Formula; Theory; log₁₀(k1/s⁻¹), forward step, per site with θ = 1 for each adsorbed reactant, T = 200 °C; log₁₀(k1/s⁻¹), forward step, per site with θ = 1 for each adsorbed reactant, T = 300 °C; log₁₀(k1/s⁻¹), forward step, per site with θ = 1 for each adsorbed reactant, T = 400 °C; log10 of the reverse rate coefficient in s⁻¹ per surface site at 300 °C, for unit coverages of the reacting species
the reaction CH3NC* + O* → CH2NC* + OH* on Mo(111); harmonic transition-state theory on RPBE//rev-vdW-DF2; -0.7; 1.5; 3.1; 5.3